wurtzite Al<sub>0.67</sub>Sc<sub>0.33</sub>N(0001) capacitor with short-circuited Pt(111) electrodes, 8 cation planes thick, ordered alloy with zigzag chains of the rarer cation, fcc Pt strained to fit the film, abrupt single-domain model, with 1 N removed and 1 O added for each outermost cation at its top interface, polarized toward the top interface; PBEsol on r2SCAN+rVV10 geometries (remark: not checked against measurements; a band edge is near the Fermi level in r2SCAN+rVV10, so carriers may spill into the film); E<sub>z</sub> in the film (+z along the out-of-plane polarization): -8.5 MV/cm
a shorted capacitor of polar (Pca21) Hf0.5Zr0.5O2 (111) between Rh(111) electrodes, 6 cation planes thick, ordered alloy, fcc Rh strained to fit the film, abrupt single-domain model, polarization counted from cubic fluorite, with 1/2 H added for each outermost cation at its top interface, polarized toward the top interface; PBEsol on r2SCAN+rVV10 geometries (remark: not checked against measurements); E<sub>z</sub> in the film (+z along the out-of-plane polarization): 0.6 MV/cm